BaZr(BO$_3$)$_2$ (space group P2$_1$/m, no. 11) was studied in r2SCAN, where its enthalpy of formation equals -3.13 eV per atom.
Within r2SCAN, KAg$_3$Cd(CN)$_6$ (space group C2, no. 5) is found to have an enthalpy of formation of 0.24 eV per atom.
Within r2SCAN+rVV10, RbPaSe$_3$ (space group Pnma, no. 62) is found to have an enthalpy of formation of -1.59 eV per atom.
Within r2SCAN+U, NiCoMoO$_6$ (space group P312, no. 149) is found to have an enthalpy of formation of -1.34 eV per atom.